Calculated properties

| Compound | Space group | System | lab value | Theory | Remark | Result |
|---|---|---|---|---|---|---|
| Ba3Fe2PbO9 | P-3m1 | - | - | r2SCAN | not the ground state | ρ 7.285 g/cm^3; mean NN distance 2.136 Å; lattice parameter a 5.724 Å; lattice parameter c 7.029 Å; avg. NN distance at the Pb site (6 neighbors) 2.158 Å |
| Pb3CdSnTe5 | R3m | ordering with R3m symmetry, 7% of pairs unlike | - | r2SCAN | - | ρ 7.519 g/cm^3; mean NN distance 3.187 Å; lattice parameter a 4.533 Å; lattice parameter c 111.0 Å |
| Li2SOH2 | P1 | P1 order with 58% unlike pairs | - | HSE06 | - | ρ 1.547 g/cm^3; mean NN distance 1.441 Å; lattice parameter a 6.782 Å; unit-cell parameter b 7.318 Å; lattice parameter c 7.377 Å |
| BiScO3 | R3m | - | - | r2SCAN | - | ρ 6.812 g/cm^3; mean NN distance 2.139 Å; lattice parameter a 3.612 Å; lattice parameter c 19.54 Å; avg. NN distance at the Bi site (6 neighbors) 2.391 Å |
| MgPb2 | Pnma | - | - | r2SCAN | - | ρ 8.713 g/cm^3; mean NN distance 3.219 Å; lattice parameter a 6.809 Å; unit-cell parameter b 4.998 Å; lattice parameter c 9.827 Å; avg. NN distance at the Pb site (12 neighbors) 3.436 Å |
| LaNi4Al3 | R-3m | - | - | r2SCAN | - | ρ 6.280 g/cm^3; mean NN distance 2.474 Å; lattice parameter a 4.030 Å; lattice parameter c 25.64 Å; mean first-shell distance at the Ni site 2.579 Å |
| NbZr2N | Immm | - | - | r2SCAN | - | ρ 6.953 g/cm^3; mean NN distance 2.187 Å; lattice parameter a 3.328 Å; unit-cell parameter b 4.213 Å; lattice parameter c 9.856 Å; avg. NN distance at the Nb site (2 neighbors) 2.107 Å |
| VZr2SSe5 | Cm | - | - | rev-vdW-DF2 | - | ρ 5.340 g/cm^3; mean NN distance 2.561 Å; lattice parameter a 13.66 Å; unit-cell parameter b 3.621 Å; lattice parameter c 8.658 Å; interaxial angle β in the conventional cell 106.5 ° |
| Gd2Cu2AlGa5 | Amm2 | - | - | PBEsol | - | ρ 7.733 g/cm^3; mean NN distance 2.501 Å; lattice parameter a 5.821 Å; unit-cell parameter b 5.819 Å; lattice parameter c 10.36 Å; mean first-shell distance at the Gd site 3.241 Å |
| V6CO2 | P-31m | - | - | r2SCAN | - | ρ 6.083 g/cm^3; mean NN distance 1.977 Å; lattice parameter a 4.889 Å; lattice parameter c 4.610 Å; avg. NN distance at the V site (3 neighbors) 2.000 Å |
| Al13C2 | R-3m | - | - | r2SCAN | - | ρ 2.008 g/cm^3; mean NN distance 2.175 Å; lattice parameter a 7.659 Å; lattice parameter c 18.30 Å; mean first-shell distance at the Al site 2.603 Å |
| MoSn2Se3Te3 | P3m1 | - | - | r²SCAN+rVV10 | - | ρ 6.484 g/cm^3; mean NN distance 2.752 Å; lattice parameter a 3.799 Å; lattice parameter c 19.53 Å; avg. NN distance at the Sn site (6 neighbors) 2.757 Å |
| NbVPd6 | P-6m2 | - | - | PBEsol | - | ρ 11.15 g/cm^3; mean NN distance 2.713 Å; lattice parameter a 5.467 Å; lattice parameter c 4.502 Å; avg. NN distance at the Pd site (12 neighbors) 2.743 Å |
| ZrMo3Se2Te6 | P3m1 | - | - | r²SCAN+rVV10 | - | ρ 7.020 g/cm^3; mean NN distance 2.705 Å; lattice parameter a 3.579 Å; lattice parameter c 27.78 Å; avg. NN distance at the Zr site (6 neighbors) 2.767 Å |
| ordered Al0.6Ga0.4N | I-4m2 | - | - | r2SCAN | - | ρ 4.461 g/cm^3; mean NN distance 1.908 Å; lattice parameter a 3.130 Å; lattice parameter c 22.07 Å; avg. NN distance at the Al site (4 neighbors) 1.896 Å |
| CO2 | Fm-3m | - | CO2 (solid, Pa-3): density = 1.56 g/cm³ (solid) | r²SCAN+rVV10 | - | ρ 3.320 g/cm^3; mean NN distance 1.926 Å; lattice parameter a 4.449 Å; d_min(C–any atom) 1.926 Å |